Calculated properties

Ru11Si5 (Pm-3m) by PBEsol+SOC => near-Fermi-level density of states (DOS, window half-width ≈ 0.4 eV) 0.887 states/eV per atom, largest on-site spin moment 0.695 Bohr magnetons, maximum magnitude of the site-projected orbital moment 0.033 Bohr magnetons
Hf2RuAl3 (P63/mmc, no. 194) by DFT-LDA => near-Fermi-level density of states (DOS, window half-width ≈ 0.4 eV) 0.780 states/eV per atom
RbKNaCuF6 (F-43m, no. 216) by PBEsol+SOC => largest on-site spin moment 1.075 Bohr magnetons, maximum magnitude of the site-projected orbital moment 0.095 Bohr magnetons
GeSn4S7Se3 (P3m1, no. 156), lattice fixed to that of ZrSn4S7Se3 by evGW0@PBEsol => theoretical energy band gap 0.89 eV
Ni2Ag3Cu2 (C2/m, no. 12) by DFT (PBEsol) => mass density 10.10 g/cm^3, mean nearest-neighbor separation 2.516 Å, a-axis lattice constant 8.487 Å, cell length b 3.740 Å, unit-cell edge length c 5.926 Å, ∠(a, c) of the conventional cell 96.70 deg
LaIn2O4 (Cmcm) by DFT (r2SCAN) => ΔHf -2.19 eV atom⁻¹
ZrTa5B6 (C2/m), +1% biaxial strain in the (001) plane by DFT (r2SCAN) => a-axis lattice constant 10.98 Å, cell length b 3.307 Å, unit-cell edge length c 9.254 Å, mass density 11.64 g/cm^3, mean nearest-neighbor separation 2.297 Å, shortest bond length from Ta to its first coordination sphere 2.267 Å
Li2CdSiS2Te2 (C2) by PET-OMat-S (machine-learned potential) => lowest optical-branch frequency at the BZ center (negative for an imaginary mode) 54.02 cm-1
K2VI5Br (I4mm, no. 107) by DFT (r2SCAN) => mass density 4.094 g/cm^3, mean nearest-neighbor separation 2.913 Å, a-axis lattice constant 8.461 Å, unit-cell edge length c 9.559 Å, average of the 12 shortest interatomic distances from the K site 3.967 Å
Cu5PtNi2 (I4/mmm, no. 139) by EAM (force field) => GH 64.06 GPa, Young's modulus E in the Hill approximation 169.3 GPa, second-order elastic constant C11 207.1 GPa, second-order elastic constant C12 138.8 GPa, second-order elastic constant C13 132.3 GPa, second-order elastic constant C33 199.8 GPa
Fe2Ni9Si (P4/mmm, no. 123) by DFT (r2SCAN) => magnetization M 0.95 μB per atom
HgCd2SSe2 (Cm, no. 8) by DFT (PBEsol) => GH 15.51 GPa, Young's modulus E in the Hill approximation 42.51 GPa, νH 0.370, longitudinal sound velocity vl (polycrystalline) 3.465 km/s, S-wave velocity of the polycrystalline material 1.572 km/s, Debye temperature ΘD from the average sound velocity 175.6 K
KRuBi2O6 (R3, no. 146) by DFT (PBEsol) => volume 15.0 A^3/atom
SiGe3N4O2 (P1), +4.5% biaxial strain in the (001) plane, other dimensions held by r2SCAN+rVV10 => reciprocal of the direction-averaged inverse hole effective mass 3.224 m_0
TaMoRuCo5 (Pmm2, no. 25) by BLYP (remark: doubtful: it includes the strain energy of another functional's geometry) => ΔHf -0.07 eV atom⁻¹
Ba3Sn2O7 (Cmmm) by DFT (r2SCAN) => volume 15.7 A^3/atom